DFT results

Crystal & Symmetry & System & experimental value & Theory & Remark & Formation energy [eV per atom] \\
\hline
ZnCd5S4Te2 & P1 & - & - & DFT (r2SCAN) & - & -0.7 \\
intermetallic Ti2PdCu & P4/mmm & - & - & hybrid DFT (HSE06) & - & -0.3 \\
bixbyite Ga2O3 & - & - & Ga2O3 (C2/m): formation enthalpy = -1080 kJ/mol (298 K) & hybrid DFT (HSE06) & doubtful: it includes the strain energy of another functional's geometry & -1.9 \\
Cd2Ge2AsP3 & C2 & - & - & hybrid DFT (HSE06) & - & -0.2 \\
Zr2Ti3VO2 (zirconium titanium vanadium oxide) & Imm2 & - & - & hybrid DFT (HSE06) & - & -1.4 \\
TaO2At & Cmcm & - & - & r2SCAN+D3(BJ) & - & -2.4 \\
V3Se2 (vanadium selenide) & I4/mmm & - & - & vdW-DF3-opt2 & doubtful: it includes the strain energy of another functional's geometry & -0.5 \\
Mg4GeS5 & I4 & - & - & hybrid DFT (HSE06) & - & -1.3 \\
CdGa4As4Te & R3m & - & - & DFT (LDA) & doubtful: it includes the strain energy of another functional's geometry & -0.3 \\
GaB3N2P2 & Imm2 & - & - & PET-OMat-S (machine-learned potential) & doubtful: it includes the strain energy of another functional's geometry & -0.1 \\
Hf4ZnP & I422 & - & - & DFT (r2SCAN) & - & -0.7 \\
BaPdTe & F-43m & - & - & rVV10 & - & -1.0 \\
Mn4HgSeTe4 & I-4 & - & - & WC & not the ground state; doubtful: it includes the strain energy of another functional's geometry & 0.0 \\
Sc2Ni2Ge & Immm & - & - & vdW-DF2 & - & -0.6 \\
cubic CaF2 & - & optimized from an Immm cell & formation enthalpy = -1219.6 kJ/mol & RPA@r2SCAN & - & -4.2 \\
Rb2YSbTe4 & P2/m & - & - & PET-OMat-S (machine-learned potential) & - & -1.0 \\
Na2YBiTe2Se2 & P2/m & - & - & PET-MAD-S 1.6 (machine-learned potential) & - & -1.3 \\
intermetallic V3Mo2Ru & P4/mmm & - & - & hybrid DFT (HSE06) & doubtful: it includes the strain energy of another functional's geometry & -0.3 \\
ZrTaV2Ge2 (zirconium tantalum vanadium germanide) & P4mm & - & - & hybrid DFT (HSE06) & doubtful: it includes the strain energy of another functional's geometry & -0.7 \\
Cs2TaSI5 & I4mm & - & - & r2SCAN+rVV10+SOC & - & -1.4 \\
Hf2ZrNbN4 (hafnium zirconium niobium nitride) & P4mm & - & - & DFT (PBEsol) & - & -1.7 \\
Y4HfZrN6 (yttrium hafnium zirconium nitride) & C2/m & - & - & hybrid DFT (HSE06) & - & -1.8 \\
Ta3Nb3S4 & Amm2 & - & - & vdW-DF2 & - & -0.7 \\
PbSbO2Br & I4mm & - & - & DFT (r2SCAN) & - & -1.4 \\